r2SCAN+rVV10 gives a threefold-coordinated As with a dangling bond (bonded to three Ga) near the HfO2/GaAs(110) interface (1.2 Å into the GaAs from interface 2, the lower (110) face of GaAs against HfO2, total charge 0, reaction: among the atoms of As• + HCl, a step that breaks As-H, Hf-Cl and Hf-Cl and forms As-Cl, Hf-H and Hf-H) (remark: one path at one site in one model; a more direct path may be much lower; not checked against measurements) a transition-state energy, ETS, with the bare neutral dangling bond and HCl in the gas phase as the energy zero of 1.31 eV.
RPBE gives a threefold-coordinated Ga atom with one dangling bond and three N neighbours, near the interface between SiO2 and the polar faces of GaN (0.7 Å into the GaN from interface 1, the Ga face, (0001), of GaN against SiO2, total charge 0, reaction: Ga• + HCl → Ga-Cl + H) (remark: one path at one site in one model; the released atom ends up bonded, not free; an end point may not be fully relaxed; more than one step, with one saddle converged; not checked against measurements) a transition-state energy, ETS, with the bare neutral dangling bond and HCl in the gas phase as the energy zero of 2.11 eV.